Computed values

compound & space group & method & least direct gap by G0W0 from r2SCAN [eV] & excess of the least direct gap over the band gap by G0W0 from r2SCAN [eV] \\
\hline
Hg2SO4 & No. 13 & G0W0 from r2SCAN & 5.02 & 0.97 \\